compound & space group & system & method & remark & result \\
\hline
gallium nitride (GaN) & - & Si-for-N substitution, total spin moment of 0 μB in the +5 charge state and 1 μB in the +4 charge state & HSE & it has rearranged away from the named sites; one charge is never the lowest (negative U); the same atoms are lower as another defect; an unsure charge correction; such values missed their lab check & Franck–Condon relaxation energy in charge state +5 after a vertical transition from charge state +4 0.72 eV; HR factor, q = +5, starting at the q = +4 geometry 34; effective phonon energy ħΩ in charge state +5, along the +5/+4 configuration coordinate 18 meV; Franck–Condon relaxation energy in charge state +4 after a vertical transition from charge state +5 1.07 eV; HR factor, q = +4, starting at the q = +5 geometry 48; effective phonon energy ħΩ in charge state +4, along the +5/+4 configuration coordinate 20 meV \\
beta-Si3N4 & P63/m & Mg on Si's site, net spin 1 μB at charge -1 and 0 μB at charge -2 & HSE & such values missed their lab check & Franck–Condon relaxation energy in charge state -1 after a vertical transition from charge state -2 0.75 eV; HR factor, q = -1, starting at the q = -2 geometry 9.9; effective phonon energy ħΩ in charge state -1, along the -1/-2 configuration coordinate 65 meV; Franck–Condon relaxation energy in charge state -2 after a vertical transition from charge state -1 0.92 eV; HR factor, q = -2, starting at the q = -1 geometry 11; effective phonon energy ħΩ in charge state -2, along the -1/-2 configuration coordinate 76 meV \\
monoclinic zirconia & - & Zr-site vacancy, total spin moment of 1 μB in the -3 charge state and 0 μB in the -4 charge state & DD-r2SCAN & one charge is never the lowest (negative U); such values missed their lab check & Franck–Condon relaxation energy in charge state -3 after a vertical transition from charge state -4 1.43 eV; HR factor, q = -3, starting at the q = -4 geometry 35; effective phonon energy ħΩ in charge state -3, along the -3/-4 configuration coordinate 37 meV; Franck–Condon relaxation energy in charge state -4 after a vertical transition from charge state -3 1.71 eV; HR factor, q = -4, starting at the q = -3 geometry 40; effective phonon energy ħΩ in charge state -4, along the -3/-4 configuration coordinate 39 meV \\
zircon-type hafnium silicate & - & Si-site vacancy, μ$_{tot}$(q = +2) = 4 μB, μ$_{tot}$(q = +1) = 3 μB, q = +1 in a metastable atomic configuration & r²SCAN & the same atoms are lower as another defect; from an extrapolated curve; such values missed their lab check & Franck–Condon relaxation energy in charge state +2 after a vertical transition from charge state +1 1.11 eV \\
4H-silicon carbide & - & complex of a Si-site vacancy and a F-for-C substitution, at the hexagonal Si site and the quasi-cubic C site, total magnetic moment 2 μB (charge +1) and 1 μB (charge 0), metastable state of charge 0 & DD-r2SCAN & such values missed their lab check & Franck–Condon relaxation energy in charge state +1 after a vertical transition from charge state 0 0.36 eV; HR factor, q = +1, starting at the q = 0 geometry 6.0; effective phonon energy ħΩ in charge state +1, along the +1/0 configuration coordinate 52 meV; Franck–Condon relaxation energy in charge state 0 after a vertical transition from charge state +1 0.40 eV; HR factor, q = 0, starting at the q = +1 geometry 5.8; effective phonon energy ħΩ in charge state 0, along the +1/0 configuration coordinate 61 meV \\
InGaZnO4 & P2/m & vacancy of O next to a vacancy of Zn, with its cations ordered, on the O site with 2 Ga + 2 Zn neighbours at a mean 1.99 Å, net spin 0 μB at charge +2 and 1 μB at charge +1, in a metastable form at charge +1 & HISS & one charge is never the lowest (negative U); such values missed their lab check & Franck–Condon relaxation energy in charge state +2 after a vertical transition from charge state +1 1.62 eV; HR factor, q = +2, starting at the q = +1 geometry 60; effective phonon energy ħΩ in charge state +2, along the +2/+1 configuration coordinate 24 meV; effective phonon energy ħΩ in charge state +1, along the +2/+1 configuration coordinate 23 meV; FWHM at 0 K of the luminescence from hole capture by a centre of charge +1 0.54 eV \\
silicon (Si) & - & complex of a H interstitial defect and a Fe interstitial defect, μ$_{tot}$(q = +1) = 2 μB, μ$_{tot}$(q = 0) = 3 μB, q = 0 in a metastable atomic configuration & r²SCAN & such values missed their lab check & Franck–Condon relaxation energy in charge state +1 after a vertical transition from charge state 0 0.57 eV \\
alpha-quartz silica & - & native Si interstitial, μ$_{tot}$(q = +2) = 0 μB, μ$_{tot}$(q = +1) = 1 μB, q = +1 in a metastable atomic configuration & r²SCAN & such values missed their lab check & Franck–Condon relaxation energy in charge state +2 after a vertical transition from charge state +1 1.25 eV; Franck–Condon relaxation energy in charge state +1 after a vertical transition from charge state +2 1.81 eV \\
monoclinic hafnium oxide & P2$_1$/c, No. 14 & P-for-O substitution, O site, CN = 3 (Hf), d$_{avg}$ = 2.08 Å, M = 0 μB (q = +5), 1 μB (q = +4), metastable at q = +4 & HISS & it has rearranged away from the named sites; one charge is never the lowest (negative U); an unsure charge correction; such values missed their lab check & Franck–Condon relaxation energy in charge state +5 after a vertical transition from charge state +4 2.78 eV; HR factor, q = +5, starting at the q = +4 geometry 50; effective phonon energy ħΩ in charge state +5, along the +5/+4 configuration coordinate 53 meV; Franck–Condon relaxation energy in charge state +4 after a vertical transition from charge state +5 1.47 eV; HR factor, q = +4, starting at the q = +5 geometry 48; effective phonon energy ħΩ in charge state +4, along the +5/+4 configuration coordinate 27 meV \\
zinc-blende ZnS & F-43m & Sn on Zn's site, net spin 1 μB at charge +1 and 0 μB at charge 0 & HSE & such values missed their lab check & Franck–Condon relaxation energy in charge state +1 after a vertical transition from charge state 0 0.64 eV; HR factor, q = +1, starting at the q = 0 geometry 51; effective phonon energy ħΩ in charge state +1, along the +1/0 configuration coordinate 11 meV; Franck–Condon relaxation energy in charge state 0 after a vertical transition from charge state +1 0.61 eV; HR factor, q = 0, starting at the q = +1 geometry 41; effective phonon energy ħΩ in charge state 0, along the +1/0 configuration coordinate 13 meV \\
monoclinic ordered Hf$_{0.5}$Zr$_{0.5}$O$_2$ & Pc, No. 7 & Cu-for-Hf substitution, μ$_{tot}$(q = +2) = 3 μB, μ$_{tot}$(q = +1) = 4 μB, q = +2 in a metastable atomic configuration & HSE & the same atoms are lower as another defect; may be a broken-symmetry spin state; one charge is never the lowest (negative U); the spin is unsure; from an extrapolated curve; such values missed their lab check & Franck–Condon relaxation energy in charge state +2 after a vertical transition from charge state +1 0.95 eV; HR factor, q = +2, starting at the q = +1 geometry 29 \\
α-alumina & R-3c, No. 167 & Ru-for-Al substitution, total spin moment of 0 μB in the -1 charge state and 1 μB in the -2 charge state & DD-r2SCAN & one charge is never the lowest (negative U); such values missed their lab check & Franck–Condon relaxation energy in charge state -1 after a vertical transition from charge state -2 1.77 eV; HR factor, q = -1, starting at the q = -2 geometry 24; effective phonon energy ħΩ in charge state -1, along the -1/-2 configuration coordinate 66 meV; Franck–Condon relaxation energy in charge state -2 after a vertical transition from charge state -1 1.75 eV; HR factor, q = -2, starting at the q = -1 geometry 26; effective phonon energy ħΩ in charge state -2, along the -1/-2 configuration coordinate 60 meV \\
beta-gallium oxide & C2/m, No. 12 & Tc-for-Ga substitution, Ga site, CN = 6 (O), d$_{avg}$ = 2.00 Å, M = 1 μB (q = +3), 2 μB (q = +2), metastable at q = +3 & HSE & such values missed their lab check & Franck–Condon relaxation energy in charge state +3 after a vertical transition from charge state +2 0.88 eV; HR factor, q = +3, starting at the q = +2 geometry 23; effective phonon energy ħΩ in charge state +3, along the +3/+2 configuration coordinate 30 meV; Franck–Condon relaxation energy in charge state +2 after a vertical transition from charge state +3 0.99 eV; HR factor, q = +2, starting at the q = +3 geometry 25; effective phonon energy ħΩ in charge state +2, along the +3/+2 configuration coordinate 32 meV \\
wurtzite AlN & P63mc & N on Al's site, net spin 1 μB at charge -1 and 2 μB at charge -2 & r²SCAN & from an extrapolated curve; such values missed their lab check & Franck–Condon relaxation energy in charge state -2 after a vertical transition from charge state -1 3.51 eV \\